DFT results

formula  symmetry  functional  remark  result
orthorhombic NaDySiO4  #62  r²SCAN shifted to the HSE06 gap  4f levels left out  onset of direct absorption at 1 per μm 6.64 eV; theoretical onset above band gap 0.62 eV; onset of direct absorption at 10 per μm 7.44 eV; direct absorption at 589 nm 0.00 per μm; efficiency of an ideal solar cell 0.5 μm thick by direct absorption 0.0 %
monoclinic N2S3O2  #15  r²SCAN+rVV10  -  energy above hull 309 meV/atom; cohesive energy 3.66 eV/atom; density 2.23 g/cm³
FrPu2Cl7  Cmmm  r²SCAN+U  -  nearest neighbours (Pu–Cl) 2.74 Å; nearest neighbours (Fr–Cl) 3.76 Å
RbBiClF3  C2/m  DFT-r2SCAN  -  nearest neighbours (Bi–F) 2.11 Å; nearest neighbours (Rb–F) 2.78 Å; nearest neighbours (Bi–Cl) 2.89 Å